OFR2 run on VRu4Si3 [P4/mmm, tetragonal], neutral Si vacancy (Vac_Si) (site 1 of 3), 32 atoms per supercell, pure elements as reference (remark: doubtful: it includes the strain energy of another functional's geometry) finished: formation energy E_f = 0.24 eV
GGA-PBEsol run on Nb2AsP [Cm, monoclinic], neutral P vacancy (V_P) (site 2 of 2), 24 atoms per supercell, pure elements as reference finished: formation energy E_f = 4.78 eV
GGA-PBEsol run on Mo2IrRh [Pmm2], neutral Rh vacancy, 32-atom cell, from the pure elements finished: formation energy E_f = 3.45 eV
r2SCAN-L run on Ca2ScPt4Al3 [P-4m2], neutral Sc-on-Al antisite (8-fold site), 30-atom cell, from the pure elements (remark: doubtful: it includes the strain energy of another functional's geometry) finished: formation energy E_f = 0.43 eV
r²SCAN run on kieserite-type H2MnSeO5, neutral H vacancy (V_H), 36 atoms per supercell, pure elements as reference (remark: not the ground state) finished: formation energy E_f = 1.27 eV
r²SCAN run on Ta4Cr3 [P6/mmm, hexagonal], neutral Ta vacancy (V_Ta) (15-fold site), Cr-rich limit, 28-atom supercell finished: formation energy E_f = 4.89 eV
r2SCAN+SOC run on In5AlAs6 [Pm, monoclinic], neutral native As interstitial (As_i), 24 atoms per supercell, pure elements as reference (remark: doubtful: it includes the strain energy of another functional's geometry) finished: formation energy E_f = 2.98 eV
GGA-PBEsol run on Ba6Pt2Au [P-31m], neutral Ba vacancy, 27-atom cell, from the pure elements finished: formation energy E_f = 2.14 eV